r2SCAN+U+rVV10 run on MnCs2I2Br4 (I4/mmm) finished: nearest neighbours (Mn–Br) = 2.46 Å, nearest neighbours (Mn–I) = 2.99 Å, nearest neighbours (Cs–Br) = 3.76 Å
r2SCAN+rVV10 run on Sc4SnTe3 (I4/mmm) finished: nearest neighbours (Sc–Sn) = 2.84 Å, nearest neighbours (Sc–Te) = 2.93 Å
r2SCAN+rVV10 run on La4BiAsS2 (P2/m) finished: nearest neighbours (La–S) = 2.96 Å, nearest neighbours (La–As) = 3.07 Å, nearest neighbours (La–Bi) = 3.18 Å
r2SCAN+rVV10 run on In2Cs2Br5 (Ima2) finished: nearest neighbours (In–Br) = 2.76 Å, nearest neighbours (Cs–Br) = 3.73 Å
r2SCAN meta-GGA run on In2Au8Sb (P-1) finished: nearest neighbours (Au–In) = 2.76 Å, nearest neighbours (Au–Au) = 2.79 Å, nearest neighbours (Au–Sb) = 2.81 Å
r2SCAN+U+rVV10 run on FeBi2F8 (C2/m) finished: nearest neighbours (Fe–F) = 2.07 Å, nearest neighbours (Bi–F) = 2.24 Å
r2SCAN meta-GGA run on MnAlGe (manganese aluminum germanide) (Amm2) finished: nearest neighbours (Mn–Al) = 2.49 Å, nearest neighbours (Mn–Ge) = 2.50 Å
r2SCAN meta-GGA run on Ni6Mg6Sr (Immm) finished: nearest neighbours (Ni–Ni) = 2.57 Å, nearest neighbours (Mg–Ni) = 2.61 Å, nearest neighbours (Sr–Mg) = 2.97 Å
r2SCAN meta-GGA run on CrBeNd3S7 (P6_3) finished: nearest neighbours (Be–S) = 2.10 Å, nearest neighbours (Cr–S) = 2.41 Å, nearest neighbours (Nd–S) = 2.76 Å
r2SCAN+rVV10 run on C9H6O (P212121) finished: nearest neighbours (C–H) = 1.08 Å, nearest neighbours (C–C) = 1.21 Å, nearest neighbours (C–O) = 1.22 Å
r2SCAN+rVV10 run on Ni2BiTe3 (R-3m) finished: nearest neighbours (Ni–Te) = 2.53 Å, nearest neighbours (Bi–Ni) = 2.68 Å
r2SCAN+U run on PuCoF6 (R-3) finished: nearest neighbours (Co–F) = 2.03 Å, nearest neighbours (Pu–F) = 2.17 Å